Computed values

r2SCAN predicts that CHfMoN (space group P3m1) has a volume of 11.6 Å³/atom.

LDA gives BiLaMn2Sb (space group P3m1) a volume of 24.4 Å³/atom.